DFT results

WSeS, nanosheet
functional: PET-OMat-S (machine-learned potential)
remark: doubtful: the cell and its end members may not have kept one structure
energy of mixing from WSe2 and WS2 as such sheets: -3.717 meV/atom